[CCSD(T)//PBE0-D3(BJ)] gas-phase reaction Al(N(CH3)2)(CH3)2 → Al(CH3)2 + N(CH3)2 (remark: not checked against measurements): enthalpy change for the reaction at 298 K = 404.0 kJ mol⁻¹
[r2SCAN-D4//PBE0-D3(BJ)] gas-phase reaction CaCp2 + H2O → CaCp(OH) + CpH (remark: not checked against measurements): ΔH(298 K) of reaction = 63.0 kJ mol⁻¹
[ωB97M(2)//PBE0-D3(BJ)] gas-phase reaction Sr(OMe)2 → SrH(OMe) + HCHO (remark: not checked against measurements): ΔH(298 K) of reaction = 244.4 kJ mol⁻¹
[PBE0-D3(BJ)//ωB97X-D3(BJ)] AlH(CH₃)₂ + SiHCl₃ → Al(SiCl₃)(CH₃)₂ + H₂ (silylation, gas phase) (remark: not checked against measurements): molar reaction enthalpy Δ_rH at T = 298 K = -12.5 kJ mol⁻¹
[PW6B95-D3(BJ)//ωB97X-D3(BJ)] exchange reaction MoF₆(g) + Al(CH₃)₃(g) → Mo(CH₃)F₅(g) + Al(CH₃)₂F(g) (remark: not checked against measurements): molar reaction enthalpy Δ_rH at T = 298 K = -82.7 kJ mol⁻¹
[CCSD(T)//PBE0-D3(BJ)] the gas-phase reaction SiMe(OMe)3 + H2O → SiMe(OH)(OMe)2 + MeOH (remark: not checked against measurements): ΔH(298 K) of reaction = 3.1 kJ mol⁻¹
[RPBE//PBE0-D3(BJ)] the gas-phase reaction Al(CH3)3 → Al(CH2)(CH3) + CH4 (remark: not checked against measurements): enthalpy change for the reaction at 298 K = 227.9 kJ mol⁻¹
[ωB97M(2)//PBE0-D3(BJ)] gas-phase reaction SiMe3(NHSiMe3) + NH3 → SiMe2(NH2)(NHSiMe3) + CH4: ΔH(298 K) of reaction = -67.3 kJ mol⁻¹
[PBE0-D3(BJ)//ωB97X-D3(BJ)] gas-phase protolysis Rh(C2H4)2Cp + HCOOH → Rh(C2H4)2(HCOO) + CpH (remark: the same calculation in ωB97M-V missed its lab check on transition metals' reaction enthalpies): molar reaction enthalpy Δ_rH at T = 298 K = 86.3 kJ mol⁻¹
[RPBE//PBE0-D3(BJ)] gas-phase reaction [CH3][N]1[SiH]2[N]([CH3])[C]12[CH3] → [CH3][N]1[SiH]2[N][C]12[CH3] + CH3: enthalpy change for the reaction at 298 K = 238.5 kJ mol⁻¹
[r2SCAN+rVV10//PBE0-D3(BJ)] the gas-phase reaction Cu(iPr-amd) → CuH + CH3CH(CH3)NC(CH3)NC(CH3)CH3, iPr-amd: N,N'-diisopropylacetamidinate (remark: not checked against measurements): enthalpy change for the reaction at 298 K = 130.7 kJ mol⁻¹
[CCSD(T)//PBE0-D3(BJ)] the gas-phase reaction Si(nPr)(NMe2)3 → SiH(NMe2)3 + propene (remark: not checked against measurements): ΔH(298 K) of reaction = 114.6 kJ mol⁻¹
[ωB97M-V//ωB97X-D3(BJ)] H + NbBr₅ → HBr + NbBr₄ (abstraction, gas phase) (remark: this method missed its lab check on transition metals' reaction enthalpies): molar reaction enthalpy Δ_rH at T = 298 K = -179.3 kJ mol⁻¹, reaction Gibbs energy Δ_rG at 100 °C and 1 bar = -199.8 kJ mol⁻¹, reaction Gibbs energy Δ_rG at 200 °C and 1 bar = -204.6 kJ mol⁻¹, reaction Gibbs energy Δ_rG at 300 °C and 1 bar = -209.0 kJ mol⁻¹, reaction Gibbs energy Δ_rG at 400 °C and 1 bar = -213.2 kJ mol⁻¹
[ωB97M(2)//PBE0-D3(BJ)] gas-phase reaction Al(CH2CHCH2)(CH3)2 → Al(CH3)2 + CH2CHCH2 (remark: not checked against measurements): enthalpy change for the reaction at 298 K = 293.3 kJ mol⁻¹
[CCSD(T)//PBE0-D3(BJ)] gas-phase reaction In(OtBu)3 + H2S → In(OtBu)2(SH) + tBuOH (remark: not checked against measurements): ΔH(298 K) of reaction = -48.6 kJ mol⁻¹
[r2SCAN-D4//ωB97X-D3(BJ)] the gas-phase silylation SiHCl3 + SiH4 → SiH3SiCl3 + H2 (remark: not checked against measurements): molar reaction enthalpy Δ_rH at T = 298 K = 4.7 kJ mol⁻¹
[PBE0-D3(BJ)//ωB97X-D3(BJ)] the gas-phase abstraction TaBr5 + SiH3 → TaBr4 + SiH3Br (remark: the same calculation in ωB97M-V missed its lab check on transition metals' reaction enthalpies; strong spin-orbit coupling is left out): molar reaction enthalpy Δ_rH at T = 298 K = -108.3 kJ mol⁻¹
[ωB97M-V//ωB97X-D3(BJ)] the gas-phase protolysis BBr3 + N2H4 → BBr2NHNH2 + HBr: molar reaction enthalpy Δ_rH at T = 298 K = -81.5 kJ mol⁻¹, reaction Gibbs energy Δ_rG at 100 °C and 1 bar = -78.6 kJ mol⁻¹, reaction Gibbs energy Δ_rG at 200 °C and 1 bar = -78.1 kJ mol⁻¹, reaction Gibbs energy Δ_rG at 300 °C and 1 bar = -77.6 kJ mol⁻¹, reaction Gibbs energy Δ_rG at 400 °C and 1 bar = -77.3 kJ mol⁻¹
[RPBE//PBE0-D3(BJ)] gas-phase reaction Al(C2H5)2Cl → Al(C2H5)(CH2)Cl + CH3 (remark: not checked against measurements): enthalpy change for the reaction at 298 K = 310.4 kJ mol⁻¹
[PW6B95-D3(BJ)//ωB97X-D3(BJ)] gas-phase reaction SiCl3(CH2CH2CH3) + SiF(OSiH3)3 → SiFCl2(CH2CH2CH3) + SiCl(OSiH3)3, second reactant: a molecular model of a fluoride; surface modeled: silica (remark: not checked against measurements): molar reaction enthalpy Δ_rH at T = 298 K = 5.1 kJ mol⁻¹
[CCSD(T)//PBE0-D3(BJ)] gas-phase reaction BiH2(NMe2) → BiH3 + MeN=CH2 (remark: not checked against measurements): ΔH(298 K) of reaction = 64.2 kJ mol⁻¹
[ωB97M(2)//PBE0-D3(BJ)] the gas-phase reaction MoO2Br2 → MoOBr2 + O (remark: not checked against measurements): enthalpy change for the reaction at 298 K = 607.1 kJ mol⁻¹
[PBE0-D3(BJ)] gas-phase reaction Ba(NEtMe)2 → BaH(NEtMe) + MeN=CHMe (remark: not checked against measurements): ΔH(298 K) of reaction = 160.6 kJ mol⁻¹, reaction entropy at a temperature of 298 K and a pressure of 1 bar = 176 J/(mol K)
[ωB97M(2)//PBE0-D3(BJ)] gas-phase reaction ZnMe(NHtBu) → ZnMe(NH2) + Me2C=CH2 (remark: not checked against measurements): ΔH(298 K) of reaction = 66.1 kJ mol⁻¹
[RPBE//PBE0-D3(BJ)] gas-phase reaction Zn(C2H5)(acac) → ZnH(acac) + C2H4, acac: acetylacetonate (remark: the same calculation in ωB97M-V missed its lab check): enthalpy change for the reaction at 298 K = 79.5 kJ mol⁻¹
[r2SCAN-D4//PBE0-D3(BJ)] gas-phase reaction Hf(nBu)(NMe2)3 → HfH(NMe2)3 + C4H8, C4H8: 1-butene (remark: not checked against measurements): ΔH(298 K) of reaction = 112.6 kJ mol⁻¹
[ωB97M(2)//PBE0-D3(BJ)] the gas-phase reaction CoCl2 + SiH4 → CoHCl + SiH3Cl (remark: not checked against measurements): ΔH(298 K) of reaction = 79.6 kJ mol⁻¹
[PBE0-D3(BJ)] the gas-phase reaction Hf(NEt2)(OMe)3 → HfH(OMe)3 + EtN=CHMe (remark: not checked against measurements): ΔH(298 K) of reaction = 171.0 kJ mol⁻¹, reaction entropy at a temperature of 298 K and a pressure of 1 bar = 173 J/(mol K)
[PBE0-D3(BJ)] gas-phase reaction Al(EtCp)Cl2 → AlHCl2 + cyclo[C(CHCH3)CHCHCHCH] (remark: not checked against measurements): enthalpy change for the reaction at 298 K = 203.4 kJ mol⁻¹, entropy change on reaction at a temperature of 298 K and a pressure of 1 bar = 179 J/(mol K)
[CCSD(T)//ωB97X-D3(BJ)] gas-phase SiH₂Cl₂ activation by PtCl₂(CO)₂ through oxidative addition to yield PtH(SiHCl₂)Cl₂(CO)₂ (remark: the same calculation in ωB97M-V missed its lab check on transition metals' reaction enthalpies): molar reaction enthalpy Δ_rH at T = 298 K = 11.8 kJ mol⁻¹
[r2SCAN+rVV10//PBE0-D3(BJ)] gas-phase reaction N2H4 → NH2NH + H (remark: not checked against measurements): enthalpy change for the reaction at 298 K = 318.8 kJ mol⁻¹
[r2SCAN-D4//ωB97X-D3(BJ)] formation of Al(SiCl₃)Cl₂ from AlCl₃ and SiCl₂ via gas-phase insertion: molar reaction enthalpy Δ_rH at T = 298 K = -99.1 kJ mol⁻¹